Computed values

According to ωB97M-V//r2SCAN+rVV10, the reaction O-[C4H12NSi]* + Hf(NEtMe)4 → O-Hf(NEtMe)3* + [C4H12NSi]NEtMe (Hf(NEtMe)4 = tetrakis(ethylmethylamido)hafnium) at a full inhibitor layer of bis(dimethylamino)dimethylsilane (bound by SiMe2(NMe2)2 + H* → SiC4H12N* + C2H7N; 2.1 per nm²) on amorphous SiO$_{2}$ with 4.1×10¹⁴ OH/cm² (1.45 nm² periodic slab model) (remark: not checked against measurements; one patch of a glass that a learned potential made; the slab has a lower form) has a ΔE$_{r}$ for forming the adsorbed products from the non-interacting reactants of -0.21 eV. At the HSE06 ΔSCF on r2SCAN+rVV10 geometries level, a C atom (bonded to F and 2 C, and to Ga of the surface) of intact adsorbed hexafluorobutadiene on bare a-InGaZnO$_{4}$ surface (adsorption density 0.86 nm⁻²) (remark: its lab check passed, but had no case like this; one small patch, and a learned potential made the glass; a bond of the surface opens) shows a C 1s core-level binding energy (CLBE, from the surface's pre-adsorption vacuum level, aligned to one measured peak) of 292.25 eV.